Compound, Space group, System, Theory, Result
tetragonal As2Ga4GeTe, "I-42m, no. 121", temperature: 300, HSE06, phonon thermal conductivity along c at room temperature from Boltzmann transport calculations with the HSE06 hybrid functional 14.88 W/(m·K)
lithiotantite (LiO8Ta3), -, temperature: 300, HSE06, phonon thermal conductivity along c at room temperature from Boltzmann transport calculations with the HSE06 hybrid functional 2.67 W/(m·K)
YHS, P-6m2, temperature: 300, HSE06, phonon thermal conductivity along c at room temperature from Boltzmann transport calculations with the HSE06 hybrid functional 23.85 W/(m·K)
rock-salt magnesium monosulfide, "Fm-3m, no. 225", temperature: 300, HSE06, phonon thermal conductivity along c at room temperature from Boltzmann transport calculations with the HSE06 hybrid functional 15.74 W/(m·K)
ilmenite zinc tin trioxide, -, temperature: 300, HSE06, phonon thermal conductivity along c at room temperature from Boltzmann transport calculations with the HSE06 hybrid functional 4.96 W/(m·K); HSE06 isotope effect P = κ_pure/κ_nat − 1 on the lattice thermal conductivity at room temperature 1.04 %
hexagonal Li8O6Ti, "P6_3cm, no. 185", temperature: 300, HSE06, phonon thermal conductivity along c at room temperature from Boltzmann transport calculations with the HSE06 hybrid functional 5.83 W/(m·K)
orthorhombic ordered Mg0.75Cd0.25S, "Pmn2_1, no. 31", temperature: 300, HSE06, phonon thermal conductivity along c at room temperature from Boltzmann transport calculations with the HSE06 hybrid functional 9.67 W/(m·K)
delafossite AgO2Sc, -, temperature: 300, HSE06, phonon thermal conductivity along c at room temperature from Boltzmann transport calculations with the HSE06 hybrid functional 32.86 W/(m·K)
orthorhombic AlCNSi, "Pmn2_1, no. 31", "temperature: 300, grain: 20", HSE06, phonon thermal conductivity along c at room temperature from Boltzmann transport calculations with the HSE06 hybrid functional 241.73 W/(m·K)
rhombohedral ordered CaTe0.25Se0.75, "R3m, no. 160", temperature: 300, HSE06, phonon thermal conductivity along c at room temperature from Boltzmann transport calculations with the HSE06 hybrid functional 1.93 W/(m·K)
β-Sr2SiO4, P21/c, temperature: 300, HSE06, phonon thermal conductivity along c at room temperature from Boltzmann transport calculations with the HSE06 hybrid functional 1.46 W/(m·K)
monoclinic Na2O4PtZn, "P2/c, no. 13", temperature: 300, HSE06, phonon thermal conductivity along c at room temperature from Boltzmann transport calculations with the HSE06 hybrid functional 9.27 W/(m·K); HSE06 isotope effect P = κ_pure/κ_nat − 1 on the lattice thermal conductivity at room temperature 0.6 %
tetragonal Au2CaO4, "I4_1/a, no. 88", temperature: 300, HSE06, phonon thermal conductivity along c at room temperature from Boltzmann transport calculations with the HSE06 hybrid functional 10.10 W/(m·K)
kesterite-type Ag2GeS4Zn, -, temperature: 300, HSE06, phonon thermal conductivity along c at room temperature from Boltzmann transport calculations with the HSE06 hybrid functional 0.99 W/(m·K)
tetragonal As4BeGe2Mg, "I-4, no. 82", temperature: 300, HSE06, phonon thermal conductivity along c at room temperature from Boltzmann transport calculations with the HSE06 hybrid functional 24.95 W/(m·K)
orthorhombic La2O5Ti, "Cmcm, no. 63", temperature: 300, HSE06, phonon thermal conductivity along c at room temperature from Boltzmann transport calculations with the HSE06 hybrid functional 2.96 W/(m·K)
TiGeTe4, Cmc21, temperature: 300, HSE06+D3, phonon thermal conductivity along c at room temperature from Boltzmann transport calculations with the HSE06 hybrid functional 3.30 W/(m·K)
cubic O8Ti3Zn2, -, temperature: 300, HSE06, phonon thermal conductivity along c at room temperature from Boltzmann transport calculations with the HSE06 hybrid functional 9.13 W/(m·K)
layered hexagonal MgMoN2, -, temperature: 300, HSE06, phonon thermal conductivity along c at room temperature from Boltzmann transport calculations with the HSE06 hybrid functional 31.83 W/(m·K)
CdGaSbTe, Pmn21, temperature: 300, HSE06, phonon thermal conductivity along c at room temperature from Boltzmann transport calculations with the HSE06 hybrid functional 6.23 W/(m·K)
monoclinic O6Se2Ti, "P2_1/c, no. 14", "temperature: 300, grain: 50", HSE06, "phonon thermal conductivity along c at room temperature from Boltzmann transport calculations with the HSE06 hybrid functional 2.65 W/(m·K); κ_L/κ_L,bulk for a grain size of 50 nm (HSE06, 300 K) 76.7 %"
AlAsO4, P3121, temperature: 300, HSE06, phonon thermal conductivity along c at room temperature from Boltzmann transport calculations with the HSE06 hybrid functional 5.76 W/(m·K)
trigonal BaTa2O6 (barium metatantalate), "P-31m, no. 162", temperature: 300, HSE06, phonon thermal conductivity along c at room temperature from Boltzmann transport calculations with the HSE06 hybrid functional 1.82 W/(m·K)
rhombohedral As2Cu3K3, "R-3m, no. 166", temperature: 300, HSE06, phonon thermal conductivity along c at room temperature from Boltzmann transport calculations with the HSE06 hybrid functional 0.74 W/(m·K)